Computed values

## zinc-blende SiGe (F-43m), Sn on Ge's site next to a vacancy of Si, an ordered alloy, charge +1, spin 1/2, about Cs symmetry, nucleus: Si with 4 Ge at 2.39 to 2.40 Å, 2.4 Å from the atom with the most spin, mean of 2 alike
HSE results
remark: sensitive to the k-mesh; the isotropic part lacks core polarization
principal ²⁹Si hyperfine value (smallest in size): -0.31 MHz
principal ²⁹Si hyperfine value (middle in size): -1.83 MHz
principal ²⁹Si hyperfine value (largest in size): -13.9 MHz

## α-quartz SiO2 (P3221), Ga on Si's site next to Mg on Si's site, charge 0, spin 1/2, about C1 symmetry, nucleus: Si with 4 O at 1.60 to 1.62 Å, 3.58 Å from the atom with the most spin
HSE results
remark: the isotropic part lacks core polarization
principal ²⁹Si hyperfine value (smallest in size): -0.35 MHz
principal ²⁹Si hyperfine value (middle in size): 0.52 MHz
principal ²⁹Si hyperfine value (largest in size): 0.60 MHz

## silicon (Si), gold–gallium defect pair (Au_Si–Ga_Si), charge +1, spin 1/2, about Cs symmetry, nucleus: Si with 4 Si at 2.33 to 2.36 Å, 6.14 Å from the atom with the most spin, mean of 2 alike
HSE results
remark: the isotropic part lacks core polarization
principal ²⁹Si hyperfine value (smallest in size): -3.70 MHz
principal ²⁹Si hyperfine value (middle in size): -4.53 MHz
principal ²⁹Si hyperfine value (largest in size): -16.4 MHz

## 4H-silicon carbide, carbon–chlorine defect pair (C_Si–Cl_C), 4H polytype, charge +2, spin 1/2, on the hexagonal site of Si and the quasi-cubic site of C, about Cs symmetry, nucleus: Si with 4 C at 1.87 to 1.91 Å, 2.61 Å from the atom with the most spin, mean of 2 alike
HSE results
remark: the isotropic part lacks core polarization
principal ²⁹Si hyperfine value (smallest in size): -51.9 MHz
principal ²⁹Si hyperfine value (middle in size): -53.5 MHz
principal ²⁹Si hyperfine value (largest in size): -63.1 MHz

## zircon-type hafnium silicate, aluminum–lanthanum defect pair (Al_Si–La_Hf), charge -1, spin 1/2, about C1 symmetry, nucleus: Si with 4 O at 1.62 to 1.64 Å, 2.95 Å from the atom with the most spin
HSE results
remark: the isotropic part lacks core polarization
principal ²⁹Si hyperfine value (smallest in size): 5.29 MHz
principal ²⁹Si hyperfine value (middle in size): 6.50 MHz
principal ²⁹Si hyperfine value (largest in size): 6.98 MHz